DFT results

BaSrYNbO6 (P-1) by DFT-r2SCAN → cell volume per atom 14.6 Å^3/atom
Mg2PdZn (Cmcm) by DFT-r2SCAN → second-order elastic constant C11 113 GPa, second-order elastic constant C12 55.0 GPa, second-order elastic constant C13 37.6 GPa, second-order elastic constant C22 131 GPa, second-order elastic constant C23 58.6 GPa, second-order elastic constant C33 144 GPa
cubic double perovskite Cs2BiCuBr6 by r²SCAN+rVV10 → mean Cs Bader volume 38.6 Å^3, mean Bi Bader volume 22.0 Å^3, mean Cu Bader volume 12.6 Å^3, mean Br Bader volume 36.1 Å^3
C16H18Br2N2Zn (P2_1/m) by r²SCAN+rVV10 → V_zz at the Zn nucleus 4.10 ×10²¹ V/m², (V_xx − V_yy)/V_zz at the Zn site 0.65, Zn quadrupolar coupling magnitude 12.1 MHz, highest Zn NQR frequency 3.39 MHz, V_zz at the Br nucleus 24.8 ×10²¹ V/m², (V_xx − V_yy)/V_zz at the Br site 0.09
Sr3La4O9 (R3) by r²SCAN shifted to the HSE06 gap → long-wavelength refractive index 1.89, high-frequency relative permittivity 3.59, refractive index at 589 nm 1.93, long-wavelength birefringence 0.016, birefringence value (Δn) at λ = 589 nm 0.017, Abbe coefficient 36
Sc2NiAu (P4/mmm) by DFT-r2SCAN → ħω_p 6.31 eV, square root of the mean-square Fermi velocity 6.25 ×10⁵ m/s, product of electrical resistivity ρ and carrier mean free path λ 7.97 ×10⁻¹⁶ Ω m², lowest free-carrier plasma energy 6.28 eV, ω_p,max 6.32 eV, ρ_0λ along the best axis 7.88 ×10⁻¹⁶ Ω m²
Ba6Mo3O14 (P3) by r²SCAN+U → m*_DOS (electrons) 7.7 m_0, 300 K effective density of conduction-band states N_C 5.3e+20 cm⁻³, ΔE to next CB (same spin) 0.00 eV, density-of-states mass m_d* for holes 24 m_0, N_V (300 K) 3e+21 cm⁻³, splitting between the top valence band and the next same-spin band 0.00 eV
C16H6O10Ti2 (I4122) by r²SCAN+rVV10 → Ti 3d PDOS per atom integrated over occupied states 1.9, centroid of the occupied Ti 3d PDOS (E_VBM = 0) -3.47 eV, H 1s PDOS per atom integrated over occupied states 0.7, centroid of the occupied H 1s PDOS (E_VBM = 0) -5.39 eV, C 2p PDOS per atom integrated over occupied states 2.5, centroid of the occupied C 2p PDOS (E_VBM = 0) -4.71 eV
Zr2Ir4GaSi3 (P-4m2) by DFT-r2SCAN → orbital-resolved DOS at E_F for Zr 4d (eV⁻¹ per Zr atom) 1.14, orbital-resolved DOS at E_F for Ir 5d (eV⁻¹ per Ir atom) 0.34, orbital-resolved DOS at E_F for Ga 4s (eV⁻¹ per Ga atom) 0.044, orbital-resolved DOS at E_F for Ga 4p (eV⁻¹ per Ga atom) 0.31, orbital-resolved DOS at E_F for Si 3p (eV⁻¹ per Si atom) 0.18
Sc2Fe3Pt (P63/mmc) by DFT-r2SCAN → μ_0M 0.81 T, spin polarization at the Fermi level -44 %
K2ScUS4 (P2/m) by DFT-r2SCAN → Fermi-level density of states g(E_F) in the presence of SOC 0.15 per eV per atom
TlCuZrTe3 (P2_1/m) by r²SCAN+rVV10 → heat of formation -0.67 eV atom⁻¹